Simulation summary

a-SiO₂ with a surface OH coverage of 4.1 per nm², reaction O-H* + HfCl4 → O-HfCl3* + HCl at a full inhibitor layer of butyl(dimethylamino)dimethylsilane (bound by SiMe2(nBu)(NMe2) + H* → SiC6H15* + C2H7N; 2.1 per nm²), less one molecule per cell,, 1.45 nm² supercell
functional: optB88-vdW//r²SCAN+rVV10
remark: not checked against measurements; one patch of a glass that a learned potential made; the slab has a lower form
transition-state level, with the zero of energy at the separated reactants: -0.49 eV
ETS − EIS, with the adsorbed state as initial state (IS): 0.54 eV
ETS(inhibited) − ETS(uninhibited), each at its best site: 0.20 eV
adsorbed-product state energy with respect to the isolated reactants: -0.86 eV
reaction energy from the separated reactants to the separated products: -0.50 eV

low-density a-InGaZnO₄ (ρ = 5.24 g/cm³), Zn atom (bonded to 4 O; 3.28 Å from the defect) at an O vacancy (charge +2; the missing O was bonded to 3 In and 1 Zn; nearest metals In at 2.4 Å, In at 2.6 Å, Zn at 2.8 Å, In at 3.2 Å and Zn at 3.3 Å)
functional: r2SCAN meta-GGA
remark: such values missed their lab check; a learned potential made the glass; includes a lasting rearrangement of the glass
⁶⁷Zn quadrupole coupling C_Q (eQV_zz/h): -20.6 MHz
EFG asymmetry parameter η: 0.77